DFT results

Compound; Symmetry; System; Theory; Remark; Result
bare amorphous InGaZnO4; -; "surface Ga atom (bonded to 3 O, and to C of the adsorbate; 1.8 Å below the adsorbate-free surface's top heavy atom) beside intact adsorbed C2H4, coverage 0.86 per nm²"; r²SCAN on r²SCAN+rVV10 geometries; "one small patch, and a learned potential made the glass; a bond of the surface opens"; "Bader effective charge of gallium in the ground state 1.62 e; final-state Bader charge of Ga, including the core-hole charge 1.96 e"
β-Ga2O3; C2/m; interstitial Li, charge +1, atom: Ga with 6 O at 1.88 to 2.13 Å and 1 Li at 2.30 Å, 2.3 Å from the defect; DFT (r2SCAN); -; "ground-state partial charge on gallium from Bader analysis 1.97 e; change in Ga Bader charge relative to the perfect crystal -0.03 e"
wurtzite GaN; P63mc; vacancy of Ga next to interstitial F, charge -2; DFT (r2SCAN); -; "Bader atomic charge at a single Ga site (distance to defect centre: 3.2 Å) 1.62 e; mean QTAIM charge q(Ga) of 3 atoms 3.3 Å from the centre of the defect 1.61 e; mean QTAIM charge q(N) of 2 atoms 3.3 Å from the centre of the defect -1.61 e; mean QTAIM charge q(Ga) of 2 atoms 3.6 Å from the centre of the defect 1.62 e; mean QTAIM charge q(Ga) of 2 atoms 3.9 Å from the centre of the defect 1.62 e"